DFT results

crystal  symmetry  system  method  result
CrOF  Pmmn  (001) surface  r2SCAN+rVV10  specific surface energy 0.22 J m-2
Ga₂AlAsTe₃  Cm  (511) surface  r2SCAN+rVV10  specific surface energy 0.57 J m-2
Sc5TaC4  C2/m  -  r2SCAN  crystal elongation from the Wulff construction 1.03; flatness of the minimum-surface-energy crystal shape 1.2; percentage area of the main crystallographic form in the equilibrium habit 57 %; area-weighted mean surface energy from the Wulff construction 1.251 J m-2; formation energy of a 5 nm nanoparticle -0.510 eV atom⁻¹; sphericity (Wulff construction) 0.82
Y₃GeN₂  P6₃/mmc  -  r2SCAN  calculated density 5.76 g cm⁻³; decomposition energy (negative if stable) 106 meV atom⁻¹; cohesion energy 5.83 eV atom⁻¹; D(EF) 0.17 per eV per atom
Hf4GeC2  Cmcm  -  r2SCAN  V/N 15.6 Å³/atom
HfZr₄N₄  I4/m  (001) surface  r2SCAN  r2SCAN E_ads(H₂O, molecular) -0.74 eV
MgZnSn2As4  I-4  -  HSEsol  calculated band gap 0.95 eV
CrTaO₄  I4₁md  (100) surface  r2SCAN  r2SCAN E_ads(H₂, molecular) -0.35 eV